monoclinic Ga2Al2NP3(010) slab [No. 8], 9.1 Å film | LDA | theoretical VBM–CBM gap: 1.00 eV